Simulation summary

BaAg2Al2 (space group P4/nmm, tetragonal)
functional: r²SCAN
interband ε2 (0.5 eV): 69
interband ε2 (0.75 eV): 45
interband ε2 (1 eV): 32
interband ε2 (1.25 eV): 28
interband ε2 (1.5 eV): 23
interband ε2 (2 eV): 11